Calculated properties

HSE06 hybrid DFT predicts that a neutral Se vacancy (next to 1 Al) in a sheet of InAlSe3 (45-atom cell) (remark: doubtful) has an electron affinity of 4.49 eV.